Computed values

- dissociation step SiCl(a) → Cl(a) + Si(a) on PtSi(011) (Si-terminated, b < a < c): rev-vdW-DF2 r(Si···Cl) of the scissile bond in the transition structure 2.35 Å, magnitude of the imaginary frequency at the transition state in the rigid-slab approximation 94 cm-1, net Bader charge on the adsorbate in the activated complex 0.11 e, zero-point vibrational energy correction to the forward reaction barrier -0.02 eV
- decomposition of chemisorbed or physisorbed CH3NHCH2CH2 to surface-bound CH3NHCH2CH and H on Ni/Si-terminated NiSi(111): harmonic transition-state theory on r2SCAN+rVV10//rev-vdW-DF2 (remark: the same calculation in rev-vdW-DF2 missed its lab check on barriers) base-10 logarithm of the forward reaction rate constant in s⁻¹ at 200 °C -2.6, base-10 logarithm of the forward reaction rate constant in s⁻¹ at 300 °C 0.1, base-10 logarithm of the forward reaction rate constant in s⁻¹ at 400 °C 2.1, log10 of the reverse rate coefficient in s⁻¹ per surface site at 300 °C, for unit coverages of the reacting species -3.7